We ran optB86b-vdW on antiparallel-stacked bilayer PtS2 (AbC CbA) (ε_xx = ε_yy = -2%, atomic planes listed from the bottom, A/B/C for anions and a/b/c for cations) (remark: not checked against measurements; sensitive to the choice of valence shells) and found that its relative energy ΔE (reference: AbC AcB stacking) is 93.64 meV per unit cell and its interlayer distance between facing atomic planes is 3.661 angstrom.
When an antiparallel bilayer of SnS2 midway between AbC AcB and AbC BaC stacking (at -4% biaxial strain, sites lettered from the bottom, anions in capitals) is calculated with HSE06-D3(BJ) on r2SCAN+rVV10 geometries (remark: not checked against measurements; sensitive to the layer spacing, which this method didn't relax), the relative energy ΔE (reference: AbC AcB stacking) is 19.66 meV per unit cell.
We ran optB86b-vdW on an antiparallel bilayer of SnSe2 midway between AbC AcB and AbC BaC stacking (at +2% biaxial strain, sites lettered from the bottom, anions in capitals) (remark: not checked against measurements; sensitive to the choice of valence shells) and found that its relative energy ΔE (reference: AbC AcB stacking) is 30.75 meV per unit cell and its interlayer distance between facing atomic planes is 2.990 angstrom.
We ran rev-vdW-DF2 on an antiparallel bilayer of PtSe2 in AbC CbA stacking (at -4% biaxial strain, sites lettered from the bottom, anions in capitals) (remark: not checked against measurements; sensitive to the choice of valence shells) and found that its relative energy ΔE (reference: AbC AcB stacking) is 91.96 meV per unit cell and its interlayer distance between facing atomic planes is 3.762 angstrom.
We ran rev-vdW-DF2 on the midpoint configuration between AbC AcB and AbC BaC in antiparallel-stacked bilayer HfSe2 (ε_xx = ε_yy = +2%, atomic planes listed from the bottom, A/B/C for anions and a/b/c for cations) (remark: not checked against measurements; sensitive to the choice of valence shells) and found that its relative energy ΔE (reference: AbC AcB stacking) is 13.64 meV per unit cell and its interlayer distance between facing atomic planes is 3.206 angstrom.
We ran rev-vdW-DF2 on an antiparallel bilayer of HfS2 midway between AbC AcB and AbC BaC stacking (at -2% biaxial strain, sites lettered from the bottom, anions in capitals) (remark: not checked against measurements; sensitive to the choice of valence shells) and found that its relative energy ΔE (reference: AbC AcB stacking) is 11.22 meV per unit cell and its interlayer distance between facing atomic planes is 3.088 angstrom.